First-principles data

Within r2SCAN, Cu substituting for Ru in Ru3Rh (P63/mmc) (1 in 18) is found to have a lattice constant a of 5.396 Å, a lattice constant c of 4.276 Å, a mean distance from the doped site to its 12 nearest neighbours of 2.676 Å and a change in volume per atom of -0.381 %.

URe$_{2}$ (No. 194) was studied in PBEsol, where its lattice constant a equals 5.473 Å, its lattice constant c equals 8.122 Å, its density equals 19.24 g/cm³, its mean distance to the nearest neighbour equals 2.615 Å and its mean distance from U to its nearest neighbour equals 2.646 Å. In the lab, it shows a = 5.433, c = 8.561 Å (MgZn2 type, high-temperature form).

Within r2SCAN, Si substituting for C in Mo2C (Pbcn) (12.5% Si) is found to have a lattice constant a of 4.769 Å, a lattice constant b of 6.103 Å, a lattice constant c of 5.343 Å, a mean distance from the doped site to its 6 nearest neighbours of 2.336 Å and a change in volume per atom of 4.075 %.

Within r2SCAN, the $\mathrm{Mn_{Pd}}$ defect in orthorhombic palladium monosilicide (1 of 16 replaced) is found to have a lattice constant a of 5.563 Å, a lattice constant b of 3.403 Å, a lattice constant c of 6.151 Å, a mean distance from the doped site to its 10 nearest neighbours of 2.584 Å and a change in volume per atom of -1.377 %.

The $\mathrm{Pb_{Na}}$ defect in NaBaAgSnSe$_{4}$ (No. 82) (1 of 4 replaced) was studied in r2SCAN, where its lattice constant a equals 7.507 Å, its lattice constant c equals 8.370 Å, its mean distance from the doped site to its 4 nearest neighbours equals 2.966 Å and its change in volume per atom equals 0.853 %.

The $\mathrm{Fe_{Co}}$ defect in MnCoNi$_{2}$ (No. 123) (25% Fe doping) was studied in PBEsol, where its lattice constant a equals 3.467 Å, its lattice constant c equals 3.544 Å and its mean distance from the doped site to its 12 nearest neighbours equals 2.477 Å.

Within r2SCAN, a tellurium dopant on an antimony site (next to 1 Mo, 1 P and 2 W) in MoWP₂Sb₂ (Cm) (Te doping level: 8.33%) is found to have a lattice constant a of 12.04 Å, a lattice constant b of 3.290 Å, a lattice constant c of 5.448 Å, a mean distance from the doped site to its 4 nearest neighbours of 2.724 Å and a change in volume per atom of 0.207 %.

Within r2SCAN, RhFeNi$_{2}$O$_{6}$ (No. 146) is found to have a lattice constant a of 4.985 Å and a lattice constant c of 13.55 Å.

Within r2SCAN, the $\mathrm{Ge_{Si}}$ defect in NiSiP$_{2}$ (No. 156) (1 of 9 replaced) is found to have a lattice constant a of 3.480 Å, a lattice constant c of 6.399 Å, a mean distance from the doped site to its 4 nearest neighbours of 2.335 Å and a change in volume per atom of 0.522 %.

The $\mathrm{Cr_{P}}$ defect in silver thiophosphate (Ag$_{3}$PS$_{4}$) (No. 31) (1 of 4 replaced) was studied in r2SCAN, where its lattice constant a equals 7.650 Å, its lattice constant b equals 6.864 Å, its lattice constant c equals 6.583 Å, its mean distance from the doped site to its 4 nearest neighbours equals 2.147 Å and its change in volume per atom equals 0.639 %.

The $\mathrm{Ge_{Al}}$ defect (10-fold site) in tau4-FeAl$_{3}$Si$_{2}$ (No. 60) (1 of 12 replaced) was studied in r2SCAN, where its lattice constant a equals 6.031 Å, its lattice constant b equals 6.040 Å, its lattice constant c equals 9.391 Å, its mean distance from the doped site to its 10 nearest neighbours equals 2.627 Å and its change in volume per atom equals 0.242 %.

The $\mathrm{Rh_{Ga}}$ defect in chalcopyrite copper gallium sulfide (1 of 8 replaced) was studied in r2SCAN, where its lattice constant a equals 5.340 Å, its lattice constant c equals 10.39 Å and its change in volume per atom equals -0.368 %.

Within r2SCAN, Al substituting for V in Ta2VO6 (P42/mnm) (1 in 4) (remark: not the ground state) is found to have a lattice constant a of 4.740 Å, a lattice constant c of 9.093 Å, a mean distance from the doped site to its 6 nearest neighbours of 1.967 Å and a change in volume per atom of -1.507 %.

Mo6C5 (C2/m) was studied in r2SCAN, where its lattice constant a equals 5.358 Å, its lattice constant b equals 9.357 Å, its lattice constant c equals 5.305 Å, its density equals 8.439 g/cm³, its mean distance to the nearest neighbour equals 2.064 Å and its β of the conventional cell equals 109.8 °.

P$_{2}$WO$_{8}$ (No. 12) was studied in r2SCAN+rVV10, where its lattice constant a equals 15.39 Å, its lattice constant b equals 5.148 Å and its lattice constant c equals 6.902 Å.

The $\mathrm{P_{As}}$ defect (site 6 of 6) in InAl$_{2}$As$_{3}$ (No. 1) (1 of 12 replaced) was studied in r2SCAN, where its lattice constant a equals 4.101 Å, its lattice constant b equals 7.106 Å, its lattice constant c equals 10.85 Å, its mean distance from the doped site to its 4 nearest neighbours equals 2.488 Å and its change in volume per atom equals -0.888 %.

Within HSE06, the $\mathrm{Sb_{Bi}}$ defect in MgBi$_{2}$O$_{6}$ (No. 136) (12.5% Sb doping) is found to have a lattice constant a of 4.810 Å, a lattice constant c of 9.627 Å, a mean distance from the doped site to its 6 nearest neighbours of 1.999 Å and a change in volume per atom of -1.445 %.

Within r2SCAN, the $\mathrm{Ge_{Cu}}$ defect in cuprite cuprous oxide (3.12% Ge doping) is found to have a lattice constant a of 4.265 Å, a mean distance from the doped site to its 2 nearest neighbours of 2.132 Å and a change in volume per atom of 1.021 %.

The $\mathrm{Hf_{Pd}}$ defect in A15 V$_{3}$Pd (No. 223) (1 of 8 replaced) was studied in r2SCAN, where its lattice constant a equals 4.805 Å, its mean distance from the doped site to its 12 nearest neighbours equals 2.730 Å and its change in volume per atom equals 1.525 %.

Within HSE06, LiAgSO$_{4}$ (No. 82) is found to have a lattice constant a of 5.113 Å, a lattice constant c of 7.571 Å, a density of 3.539 g/cm³, a mean distance to the nearest neighbour of 1.676 Å and a shortest distance between two atoms of 1.471 Å.

Within r2SCAN, HfNbCN (P3m1) is found to have a lattice constant a of 3.122 Å and a lattice constant c of 10.85 Å.

The $\mathrm{As_{N}}$ defect (3-fold site) in P$_{4}$N$_{6}$O (No. 58) (1 of 24 replaced) was studied in HSE06, where its lattice constant a equals 6.117 Å, its lattice constant b equals 6.946 Å, its lattice constant c equals 6.884 Å, its mean distance from the doped site to its 3 nearest neighbours equals 2.246 Å and its change in volume per atom equals 2.052 %.

The $\mathrm{Cd_{Cu}}$ defect (site 1 of 2) in PtCu$_{6}$Zn (No. 187) (1 of 18 replaced) was studied in r2SCAN, where its lattice constant a equals 5.205 Å, its lattice constant c equals 4.273 Å, its mean distance from the doped site to its 12 nearest neighbours equals 2.675 Å and its change in volume per atom equals 2.827 %.

Within r2SCAN, La$_{2}$Cu$_{4}$Zn$_{3}$Ga (No. 115) is found to have a lattice constant a of 4.362 Å and a lattice constant c of 9.544 Å.